According to DFT-r2SCAN, an extra La atom in amorphous Zr2Al2O7 (charge +3, mean over cells' lowest sites) (remark: this method missed its lab check; a learned potential made the glass) has a nearest-neighbour distance from La of 2.33 angstrom.